Calculated properties

Within DFT (PBE), LuNbO4 [P2_1] (remark: doubtful) is found to have a hole eff. mass (directional harmonic avg.) of 2.048 m_e.
GaNbC2 [P6_3mc] (ε_biax = +3% in the (11-20) plane) was studied in LAK, where its hole eff. mass (directional harmonic avg.) equals 0.819 m_e.